First-principles data

The (1 1 0) facet of La₅Ag₄Cu [P4/mmm, #123] (10.4 Å film) was studied in HSE (remark: doubtful: it includes the strain energy of another functional's geometry), where its surface energy equals 0.79 J/m2. Within r²SCAN, the (010) surface of Ru3Pt2Ni [Cm] (8.1 Å film) (remark: doubtful) is found to have a surface energy of 2.62 J/m2. The (112̄0) facet of AuAg₃In [R3m, #160] (8.9 Å film) was studied in HSE (remark: doubtful: it includes the strain energy of another functional's geometry), where its surface energy equals 0.64 J/m2. Within HISS, the (11-20) surface of ZnSe [R3m] (10.0 Å film) (remark: doubtful: it includes the strain energy of another functional's geometry) is found to have a surface energy of 0.40 J/m2. In the lab, ZnSe (F-43m) shows a surface energy of 0.6 J/m² ((110) face, fracture energy, fracture experiments). The (110) surface of Sc4CoSb [C2/c] (12.8 Å film) was studied in r²SCAN, where its surface energy equals 0.90 J/m2. The (010) surface of USi [Pnma] (3.5 Å film) was studied in BEEF-vdW (remark: doubtful: it includes the strain energy of another functional's geometry), where its surface energy equals 1.08 J/m2. The (0 0 1) facet of Zr₃NbN₃ [Cmcm, #63] (4.6 Å film) was studied in PET-OMat-S (machine-learned potential), where its surface energy equals 1.42 J/m2. Within r²SCAN, the (001) surface of MgLa2 [Cmcm] (8.6 Å film) (remark: doubtful: the cells may differ in a second way, such as a distortion that only some of them made, so their differences needn't come from the stated change) is found to have a surface energy of 0.82 J/m2. Within HSE, the (1 0 0) facet of SrIr₂In₂ [P4/nmm, #129] (9.0 Å film) (remark: doubtful: it includes the strain energy of another functional's geometry) is found to have a surface energy of 0.94 J/m2. The (101̄0) facet of Mg₂Ni₃As [P6₃/mmc, #194] (8.6 Å film) was studied in HSE (remark: doubtful: it includes the strain energy of another functional's geometry), where its surface energy equals 1.47 J/m2. Within PET-OMAD-S (machine-learned potential), the (0 0 1) facet of PdAu₂Cu₂Zn₂ [C2/m, #12] (12.5 Å film) is found to have a surface energy of 1.54 J/m2. The (11-20) surface of Ti4C2SSe [P-6m2] (8.0 Å film) was studied in r2SCAN+D3(BJ)-ATM, where its surface energy equals 2.44 J/m2.